{"compound": "Y2FeIr4P3", "space_group": "P-4m2", "method": "r2SCAN", "minimum Ir–P interatomic distance [Å]": 2.26, "minimum Fe–Ir interatomic distance [Å]": 2.40, "minimum Y–P interatomic distance [Å]": 3.07}
{"compound": "Ca3PaZr2P6", "space_group": "C2/m", "method": "r2SCAN", "minimum Zr–P interatomic distance [Å]": 2.70, "minimum Pa–P interatomic distance [Å]": 2.74, "minimum Ca–P interatomic distance [Å]": 2.88}
{"compound": "Hf2Ge", "space_group": "I4/mcm", "method": "r2SCAN", "shortest Ge–Ge distance [Å]": 2.64, "minimum Hf–Ge interatomic distance [Å]": 2.83}
{"compound": "SrLa3As4", "space_group": "P2/c", "method": "r2SCAN+rVV10", "minimum La–As interatomic distance [Å]": 3.03, "minimum Sr–As interatomic distance [Å]": 3.15}
{"compound": "K2AgNbTe4", "space_group": "Fddd", "method": "r2SCAN+rVV10", "minimum Nb–Te interatomic distance [Å]": 2.63, "minimum Ag–Te interatomic distance [Å]": 2.79, "minimum K–Te interatomic distance [Å]": 3.64}
{"compound": "Ca6Pd2Al", "space_group": "Immm", "method": "r2SCAN", "minimum Pd–Al interatomic distance [Å]": 2.69, "minimum Ca–Pd interatomic distance [Å]": 2.87, "shortest Pd–Pd distance [Å]": 2.91, "minimum Ca–Al interatomic distance [Å]": 3.31}
{"compound": "Li4Si2H", "space_group": "Cmmm", "method": "r2SCAN", "minimum Li–H interatomic distance [Å]": 1.87, "shortest Si–Si distance [Å]": 2.39}
{"compound": "ErPdZn", "space_group": "P-62m", "method": "r2SCAN", "minimum Pd–Zn interatomic distance [Å]": 2.62, "minimum Er–Pd interatomic distance [Å]": 2.90}
{"compound": "Ga3Bi", "space_group": "P4mm", "method": "r2SCAN", "shortest Ga–Ga distance [Å]": 2.72, "minimum Ga–Bi interatomic distance [Å]": 2.99}
{"compound": "Tl3MgNi2F9", "space_group": "P-3m1", "method": "r2SCAN+U", "minimum Mg–F interatomic distance [Å]": 2.03, "minimum Ni–F interatomic distance [Å]": 2.05, "minimum Tl–F interatomic distance [Å]": 2.87}
{"compound": "MgPd5Cu4", "space_group": "P4/mmm", "method": "r2SCAN", "minimum Pd–Cu interatomic distance [Å]": 2.57, "minimum Mg–Pd interatomic distance [Å]": 2.68}
{"compound": "C2H6S2", "space_group": "P21/c", "method": "r2SCAN+rVV10", "minimum C–H interatomic distance [Å]": 1.09, "minimum C–S interatomic distance [Å]": 1.81}
{"compound": "LiAm(CO3)2", "space_group": "C2/c", "method": "r2SCAN", "minimum C–O interatomic distance [Å]": 1.27, "minimum Li–O interatomic distance [Å]": 1.86, "minimum Am–O interatomic distance [Å]": 2.49}
{"compound": "trifluoroiodomethane", "space_group": "Cmce", "method": "r2SCAN+rVV10", "minimum C–F interatomic distance [Å]": 1.33, "minimum C–I interatomic distance [Å]": 2.17}
{"compound": "TlNiF6", "space_group": "P-1", "method": "r2SCAN+U", "minimum Ni–F interatomic distance [Å]": 1.81, "minimum Tl–F interatomic distance [Å]": 2.08}
{"compound": "Na2MgPo2", "space_group": "Ibam", "method": "r2SCAN+rVV10", "minimum Mg–Po interatomic distance [Å]": 2.88, "minimum Na–Po interatomic distance [Å]": 3.19}